Simulation summary

* Bi$_{2}$InSbTe$_{6}$ in Pm, no. 6: MACE-MPA-0+D3(BJ) (machine-learned potential) (remark: without LO-TO splitting) highest-frequency Γ mode without LO–TO splitting 158 cm-1
* CoPtSi2 in Pmn21: MACE-MPA-0 (machine-learned potential) (remark: without LO-TO splitting) highest-frequency Γ mode without LO–TO splitting 422 cm-1
* lead tin selenide PbSn$_{4}$Se$_{5}$ in I4/mmm, no. 139: MACE-MPA-0 (machine-learned potential) (remark: without LO-TO splitting) highest-frequency Γ mode without LO–TO splitting 153 cm-1
* Hg$_{2}$SSe in P6$_{3}$mc, no. 186: Stillinger-Weber (force field) (remark: without LO-TO splitting) highest-frequency Γ mode without LO–TO splitting 339 cm-1